{"formula": "Sb2Se2Te", "sg": "#166", "case": "sulfur incorporated on the tellurium sublattice (STe), 1 in 7", "xc": "rVV10", "ΔE_sub [eV]": -0.33}
{"formula": "GaIn2P2As", "sg": "#8", "case": "neutral phosphorus vacancy defect (VP) (site 1 of 4), 36-atom cell, from the pure elements", "xc": "r²SCAN", "ΔE_f [eV]": 3.14}
{"formula": "delta-Al3Pd2", "case": "(10-10) surface, 18.2 Å film", "xc": "DFT-LDA", "work function φ [eV]": 4.76}
{"formula": "Al3Cu2Rh", "sg": "#164", "xc": "r²SCAN+D3(BJ)", "density of states N(E) averaged over approximately E_F ± 0.4 eV [states/eV per atom]": 0.237}
{"formula": "Sc5Ge3", "sg": "#193", "xc": "r²SCAN+D3(BJ)", "density of states N(E) averaged over approximately E_F ± 0.4 eV [states/eV per atom]": 0.565}
{"formula": "MnTiS4", "sg": "#10", "xc": "BEEF-vdW", "net spin moment [μB/atom]": 0.49}
{"formula": "T′-phase lanthanum cuprate", "case": "palladium incorporated on the copper sublattice (PdCu), 1 in 5", "xc": "GGA-PBEsol", "ΔE_sub [eV]": 0.37}
{"formula": "In2PdZr", "sg": "#63", "case": "(110) surface, 8.1 Å film", "xc": "WC", "density of states N(E) averaged over approximately E_F ± 0.2 eV [states/eV per atom]": 0.565}